BaAg2ZrTe4 in Cmm2, +0.5% uniaxial strain along [010]
functional: PBE
volume per atom: 36 A^3/atom

Hg3STe2 in #156, uniaxial [0001] strain of +0.75%
functional: PBE+D3
volume per atom: 32 A^3/atom